Computed values

Task: estimate the DFT (r2SCAN) result for a neutral oxygen vacancy (V_O) in CuMg3O4 [Cmmm] (Wyck. 4h, x/a = 0.27, y/b = 0, z/c = 0.5, O-rich chemical potentials).
Answer: unrelaxed defect formation energy 5.18 eV and change in total magnetic moment 2 μ_B

Q: What does r2SCAN with HSE06 band edges give for antimony replacing germanium (Sb_Ge) in F2Ge2Ho3LiO8 [C2/c] (remark: 4f levels left out)?
A: The (-/+) charge transition level above the VBM is 4.10 eV and the (-/+) charge transition level below the CBM is 2.08 eV.

Q: What does hybrid DFT (HSE06) give for a substitutionally disordered alloy of CuGaSe1.25S0.75 [I-42d]?
A: The calculated band gap in the presence of spin-orbit coupling is 1.59 eV and the calculated band gap bowing parameter is 0.15 eV.

Q: What does DFT (r2SCAN) give for a neutral oxygen vacancy (V_O) in BaCu2O2 [I41/amd] (O-rich)?
A: The E_form is 4.19 eV.